Q: What does HSE give for a (001)-cut slab of indium chloride (InCl) (~9 Å thick, outermost In replaced by Li)?
A: The calculated band gap is 3.18 eV.

Q: What does PBE0@PBE give for zinc blende CdS in F-43m?
A: The calculated band gap is 2.64 eV.
Experiment gives it a band gap of 2.5 eV (cubic, direct).